{"compound": "orthorhombic ordered Zr1.5Ti0.5Ge", "space_group": "Fmm2", "method": "rMS-RPBEl", "remark": "doubtful: it includes the strain energy of another functional's geometry", "formation energy referenced to the I4/mcm phases of Zr2Ge and Ti2Ge [meV atom⁻¹]": 28.74}